formula	space group	case	expt.	method	remark	result
rhombohedral ordered Hf$_{0.6}$Ti$_{0.4}$N	R$\bar{3}$m, rhombohedral	under uniaxial strain of -1% in the [11$\bar{2}$0] direction	-	DFT-PBE	-	cell volume per atom 10.9 Å³ per atom
cubic aluminum nitride	F$\bar{4}$3m, cubic	+1.6% (001) biaxial strain	unstrained AlN (zinc blende, F-43m): electronic permittivity 4.2	DFT (r2SCAN)	-	lowest zone-centre optic mode frequency (negative when imaginary) 639.2 cm^-1; relative permittivity ε$_r$ (electronic contribution, averaged over directions) 4.284
hexagonal AgIn	P$\bar{6}$m2, hexagonal	-1% (11$\bar{2}$0) biaxial strain	-	DFT-PBEsol	-	out-of-plane strain ε$_⊥$ for the (11$\bar{2}$0) orientation 1.377 %
BiSbSeTe$_2$	-	sheet, +1% in-plane biaxial strain	-	HSEsol	-	ionisation energy 5.68 eV
tetragonal Fe$_3$PtNi$_4$	P4/mmm, tetragonal	-	-	DFT-PBEsol	-	density of states within about 0.2 eV of the Fermi energy 0.761 states/eV per atom; electron spin polarization in an energy window around E$_F$ -55.15 %; largest local spin magnetic moment μ$_{spin}$ 2.795 μB
rock-salt yttrium phosphide	-	-	-	DFT-PBE	-	incompressibility 86 GPa
rhombohedral Ba2ZnB6O12	R-3, no. 148	-	-	SevenNet-0 (machine-learned potential)	-	incompressibility 57 GPa
orthorhombic ordered Sn$_{0.5}$Ge$_{0.5}$O$_2$	Cmmm, orthorhombic	under uniaxial strain of +1.6% in the [100] direction	-	rigid-ion Morse (force field)	without LO-TO splitting	top zone-centre optical mode 905 cm^-1
GeSi3O8	C2/m	-2.4% biaxial strain in the (001) plane, other dimensions held	-	HSE06@PBE	-	calculated E$_g$^dir 6.725 eV
hexagonal Ru$_3$Rh	P$\bar{6}$m2, hexagonal	-1.5% (0001) biaxial strain	-	DFT-PBE	-	out-of-plane strain ε$_⊥$ for the (0001) orientation 0.923 %
orthorhombic GeSc$_2$SeTe$_3$	Imm2, orthorhombic	under uniaxial strain of -1.5% in the [001] direction	-	DFT-PBEsol	-	cell volume per atom 26.4 Å³ per atom
tetragonal Sr$_2$PbTiO$_6$	P4/mmm, tetragonal	-	-	HSEsol	-	calculated E$_g$^dir 2.313 eV
monoclinic Co$_2$Ag$_3$Cu	P2/m, monoclinic	shear strain of +1.5% between the [100] and [010] directions	-	DFT-PBEsol	-	magnetic moment per atom 0.56 μ_B/atom
tetragonal YCo$_4$C$_4$	P4$_2$/nmc, tetragonal	-	-	DFT-PBE	-	magnetic moment per atom 0.00 μ_B/atom
tetragonal SrAg$_2$Si$_2$	I4/mmm, tetragonal	+1% (001) biaxial strain	-	DFT-PBEsol	-	lowest zone-centre optic mode frequency (negative when imaginary) 84.74 cm^-1
Al4Se3	R-3m	-	-	rev-vdW-DF2	-	crystal density 4.057 g/cc; nearest-neighbor distance averaged over all atoms 2.714 Å; cell parameter a 3.746 Å; c lattice constant 34.84 Å; mean bond length between the Al site and its 6 nearest neighbours 2.730 Å
W2GeSi3	Cm	-	-	DFT-PBE	-	cell volume per atom 14.1 Å³ per atom
rhombohedral ordered NaTa$_{0.5}$Nb$_{0.5}$O$_3$	R3, rhombohedral	-	-	AM05	doubtful	hole effective mass (harmonic mean over directions) 4.739 m₀
orthorhombic InVSe$_4$	Pmn2$_1$, orthorhombic	-0.8% (001) biaxial strain	-	PBE+D3(BJ)	doubtful: the average over energy may be far from the value at the Fermi level itself, and can even change the other way	density of states within about 0.4 eV of the Fermi energy 0.550 states/eV per atom
InAlO3	R3	-	-	DFT-PBEsol	-	calculated VBM–CBM gap 2.37 eV
trigonal TaVCrC	P$\bar{3}$m1, trigonal	6 GPa	-	DFT (LDA)	-	volume change -2.222 %
hexagonal Nb$_5$C$_6$	P6$_3$/mcm, hexagonal	-	-	DFT (r2SCAN)	-	formation energy -0.24 eV/atom
cubic strontium stannate	Pm$\bar{3}$m, cubic	constrained to the SrTiO$_3$ lattice	-	DFT (LDA)	-	polycrystalline shear modulus in the Voigt-Reuss-Hill approximation 144.3 GPa; aggregate Young's modulus Y (VRH) 374.1 GPa; elastic tensor component C$_{11}$ 600.2 GPa; elastic tensor component C$_{12}$ 160.0 GPa; elastic tensor component C$_{44}$ 108.0 GPa
orthorhombic MoRe	Cmm2, orthorhombic	-	-	DFT-PBE	-	cell volume per atom 15.4 Å³ per atom